Computed values

Li2SnPbSe3 in Cm | TPSS | hole effective mass (harmonic mean over directions): 0.552 mₑ
ZrNb2N3 in P4/nmm | rev-vdW-DF2 (remark: doubtful: it includes the strain energy of another functional's geometry) | formation energy from the elements: -1.44 eV/atom
NbCoGe in F-43m | r²SCAN | one-third of the trace of the high-frequency dielectric tensor: 20.46 | n_∞ (orientational average): 4.523 | birefringence (n_e − n_o): 0.000
MoIr5 in P2/m | WC | computed energy band gap: 0.00 eV
PtCu2Al in P4/mmm | vdW-DF | frequency of the lowest Γ-point optical mode (negative values denote imaginary frequencies): 100.3 cm-1
YVO4 (yttrium orthovanadate) in Cmcm | r2SCAN+rVV10 | computed minimum direct band gap: 3.696 eV [measured: YVO4 (I41/amd): band gap = 3.5 eV (host of activated phosphor)]
Cs2AuAs in Cmcm | r2SCAN+rVV10 | formation energy from the elements: -0.63 eV/atom
Ta2Mo in P4/nmm | HSE06 | formation energy from the elements: -0.08 eV/atom
MgAu2SiSe4 in I-42m | PET-OMAD-S (machine-learned potential) | volume: 24.3 Å³ per atom
RbCeS2 in R-3m | B1WC | magnetic moment: 0.25 Bohr magnetons per atom
ordered Al0.5In0.5P0.25As0.75 in C2/m, (001) biaxial strain, ε = +1.2% | SOGGA | volume: 19.8 Å³ per atom
Be2Ge2BiSb3 in C2, lattice fixed to that of Be2Si2BiSb3 | GGA-PBEsol | computed energy band gap: 0.00 eV
Sc3AlGeO8 in Cm | GGA-PBEsol | electron effective mass: 0.71 mₑ
AuSn2Sb in R3m | PET-OMAD-S (machine-learned potential) (remark: without LO-TO splitting) | highest Γ-point phonon frequency: 128 cm-1
Ge2SnS2Se in P3m1 | LDA | volume: 20.9 Å³ per atom
ordered Ta0.5Nb0.5GeSi in C2/m | GGA-PBEsol | speed of sound (longitudinal, polycrystalline): 6.425 km/s | transverse sound velocity v_t of the polycrystalline aggregate: 3.996 km/s | elastic-constant Debye temperature T_D: 529.7 K